- CaIr$_{2}$Al$_{3}$ (space group P4/mmm): TM DOS within ~0.2 eV of E$_{F}$ 0.256 states/eV per atom
- tantalum digermanide (space group P6$_{2}$22), at 15 GPa: r2SCAN+SOC DOS within ~0.2 eV of E$_{F}$ 0.334 states/eV per atom
- LiTeF$_{6}$ (space group Fm$\bar{3}$m), on the lattice of AgTeF6: PBEsol DOS within ~0.2 eV of E$_{F}$ 0.522 states/eV per atom
- Fe$_{2}$Pt (space group Fd$\bar{3}$m): optB86b-vdW DOS within ~0.2 eV of E$_{F}$ 0.767 states/eV per atom, spin polarisation near the Fermi level -0.88 %, maximum spin magnetic moment on a single atom 2.299 Bohr magnetons
- Z phase (TaCrN), -1.5% biaxial strain in the (001) plane: AM05 DOS within ~0.2 eV of E$_{F}$ 0.329 states/eV per atom, strain energy per atom 13.18 meV per atom, avg. in-plane stress (+ = tension) -13.49 GPa
- Zn3Cd (space group Pm-3m): WC DOS within ~0.2 eV of E$_{F}$ 0.323 states/eV per atom
- PdZn3N (space group Pm-3m): HSE12s+SOC DOS within ~0.2 eV of E$_{F}$ 0.312 states/eV per atom
- TiRhCuSi$_{2}$ (space group I$\bar{4}$m2), on the lattice of ZrRhCuSi2: LDA DOS within ~0.2 eV of E$_{F}$ 0.606 states/eV per atom
- AuPbBi (space group F-43m): PBEsol DOS within ~0.2 eV of E$_{F}$ 0.391 states/eV per atom, average band velocity magnitude at E$_{F}$ 8.366 10⁵ m/s
- LaZrSi3 (space group P63/mmc), on the lattice of LaTaSi3: TPSS DOS within ~0.2 eV of E$_{F}$ 0.251 states/eV per atom
- Hf$_{4}$PtAg (space group P4/mmm): r²SCAN DOS within ~0.2 eV of E$_{F}$ 0.511 states/eV per atom
- V$_{3}$O$_{4}$ (space group I4/mmm): r²SCAN (remark: doubtful) DOS within ~0.2 eV of E$_{F}$ 0.573 states/eV per atom, spin polarisation near the Fermi level 63.59 %, maximum spin magnetic moment on a single atom 1.703 Bohr magnetons
- TiAl$_{5}$ (space group C2/m), on the lattice of NiAl5: r²SCAN DOS within ~0.2 eV of E$_{F}$ 0.630 states/eV per atom
- TmAgSe$_{2}$ (space group P$\bar{4}$2$_{1}$m): r²SCAN DOS within ~0.2 eV of E$_{F}$ 0.585 states/eV per atom, spin polarisation near the Fermi level -75.19 %, maximum spin magnetic moment on a single atom 1.702 Bohr magnetons
- γ-TiCu, +2.4% biaxial strain in the (100) plane: r2SCAN+D3(BJ)-ATM DOS within ~0.2 eV of E$_{F}$ 0.586 states/eV per atom, average band velocity magnitude at E$_{F}$ 3.972 10⁵ m/s, strain energy per atom 8.650 meV per atom, avg. in-plane stress (+ = tension) 4.004 GPa
- Sr$_{2}$Au$_{2}$GeSi (space group P4mm): optB86b-vdW DOS within ~0.2 eV of E$_{F}$ 0.592 states/eV per atom